First-principles data

- trigonal ordered Mg0.25Zn0.75S0.5Se0.5 (P3m1), (11-20) facet, 7.8 Å thick film: HSE06@PBE theoretical band-gap energy 3.45 eV
- beta-gallium oxide: HSE06@PBE theoretical band-gap energy 3.68 eV; vs expt.: band gap 4.6 eV (β)